Simulation summary

compound & space group & method & result \\
\hline
ScGe₂SbTe₅ & P3m1, trigonal & rSCAN & calculated Eg 0.36 eV \\
In4PAs3 & Pmm2 & MACE-MPA-0+D3(BJ) (machine-learned potential) & mean atomic volume 27.9 A^3/atom \\
Li8SiGeO8 & Amm2 & SevenNet-0 (machine-learned potential) & heat of formation -2.20 eV atom⁻¹ \\
stannite Cu2ZnGeS4 & I-42m & DFT (PBEsol) & heat of formation -0.49 eV atom⁻¹ \\